{"formula": "all-amorphous ZrO2-on-Al2O3 stack", "case": "Zr atom (bonded to 7 O at 2.06 to 2.28 Å; 3.3 Å from the defect's centre; 4.9 Å into the amorphous ZrO2 from the other interface) at interstitial H (charge +1; 5.1 Å into the amorphous ZrO2 from the interface) in a stack", "xc": "r2SCAN ΔSCF on HSE06 geometries", "remark": "atoms' shifts narrowly missed their lab check; one small model of the interface; includes a wider rearrangement of the stack", "core-level Zr 3d binding-energy shift (relative to the same atom without the defect) [eV]": 0.06}